Simulation summary

BEEF-vdW predicts that ZrCo₃B (space group Pm-3m, #221) has a lowest zone-center optical phonon frequency (negative if imaginary) of 122.3 cm⁻¹. hybrid DFT (HSE06) gives Ti₂Sn (space group P6₃/mmc, #194) (+3% biaxial strain parallel to (0001), zero out-of-plane strain) a lowest zone-center optical phonon frequency (negative if imaginary) of -77.01 cm⁻¹. DFT (r2SCAN) predicts that LaScCN2O2 (space group P3m1) has a lowest zone-center optical phonon frequency (negative if imaginary) of 124.5 cm⁻¹. vdW-DF gives Na₃VO₄ (space group P-43m, #215) a lowest zone-center optical phonon frequency (negative if imaginary) of 128.6 cm⁻¹. rVV10 predicts that InGa3Te3Se (space group P3m1) (+0.75% biaxial strain in the (0001) plane) has a lowest zone-center optical phonon frequency (negative if imaginary) of 16.59 cm⁻¹. DFT (PBEsol) gives chalcopyrite ZnSnSb₂ (under uniaxial strain of -3% in the [110] direction) a lowest zone-center optical phonon frequency (negative if imaginary) of 41.63 cm⁻¹. r2SCAN+D4 predicts that Li₂TlSbO₄ (space group I-42m, #121) (at the lattice parameters of Li₂TlAsO₄) has a lowest zone-center optical phonon frequency (negative if imaginary) of 62.75 cm⁻¹, a relative permittivity εr (electronic contribution, averaged over directions) of 4.662, a mean long-wavelength refractive index of 2.159 and a refractive index difference ne − no of -0.018. hybrid DFT (HSE06) predicts that YPdZn4 (space group R3m) has a lowest zone-center optical phonon frequency (negative if imaginary) of 70.46 cm⁻¹. DFT (PBEsol) predicts that Hg₄Zn₃Se₂Te₅ (space group R3m, #160) ((11-20) plane strained biaxially by +0.8%) has a lowest zone-center optical phonon frequency (negative if imaginary) of 15.44 cm⁻¹. DFT (PBEsol) gives CuAlS₂ (space group P3m1, #156) a lowest zone-center optical phonon frequency (negative if imaginary) of 103.7 cm⁻¹. PET-OMat-S (machine-learned potential) gives Na₂ZnO₂ (space group I4/mmm, #139) a lowest zone-center optical phonon frequency (negative if imaginary) of 76.02 cm⁻¹. MACE-MPA-0 (machine-learned potential) gives hexagonal diamond Sn (space group P6₃/mmc, #194) (-1.5% biaxial strain parallel to (0001), zero out-of-plane strain) a lowest zone-center optical phonon frequency (negative if imaginary) of 33.97 cm⁻¹. MACE-MPA-0 (machine-learned potential) predicts that Ir₂In₂B (space group Immm, #71) (under 4.5 GPa) has a lowest zone-center optical phonon frequency (negative if imaginary) of 81.37 cm⁻¹. rev-vdW-DF2 predicts that HfZr2 (space group P6/mmm) (-0.5% biaxial strain in the (0001) plane) has a lowest zone-center optical phonon frequency (negative if imaginary) of 87.43 cm⁻¹. DFT (r2SCAN) predicts that Al5AsSb4 (space group Imm2) (at 0.5 GPa) has a lowest zone-center optical phonon frequency (negative if imaginary) of 58.80 cm⁻¹, a Tr(κL)/3 at 300 K of 37.22 W m-1 K-1 and a Tr(κL)/3 at 300 K with zero isotopic mass variance of 38.19 W m-1 K-1. EAM (force field) predicts that Ta2MoNi (space group P4/mmm) has a lowest zone-center optical phonon frequency (negative if imaginary) of 98.60 cm⁻¹.